Calculated properties

hybrid DFT (HSE06) predicts that NbRu$_{4}$CuAl$_{4}$(010) (Amm2) (slab thickness = 6.3 Å) has a computed energy band gap of 0.00 eV.
hybrid DFT (HSE06) predicts that the (100) surface of CaMnFeSi2 (I-4m2) (3.8 Å film) has a computed energy band gap of 0.00 eV.
HSEsol+SOC predicts that V$_{2}$Ir$_{3}$Al(110) (P4/mmm) (slab thickness = 5.9 Å) has a computed energy band gap of 0.00 eV.
hybrid DFT (HSE06) predicts that a (001)-oriented slab of CaInF$_{6}$ (thickness ≈ 13 Å, Br substituted for the outermost F) has a computed energy band gap of 0.00 eV.
r2SCANh gives ZnGeSbAs (I2$_{1}$2$_{1}$2$_{1}$) a computed energy band gap of 0.60 eV.
BEEF-vdW gives Sr$_{2}$Ca$_{2}$Bi$_{2}$S(100) (I4/mmm) (slab thickness = 7.8 Å) a computed energy band gap of 0.00 eV.
rVV10 predicts that In$_{5}$Ga$_{3}$Te$_{2}$Se$_{6}$ (Cm) (remark: doubtful: the gap is so narrow that the bands may be crossed or inverted) has a computed energy band gap of 0.03 eV.
hybrid DFT (HSE06) gives a (10$\bar{1}$0)-oriented slab of Y$_{4}$PdZn$_{2}$Al (≈7-Å-thick layer, film plane {211} in the underlying cubic frame) a computed energy band gap of 0.00 eV.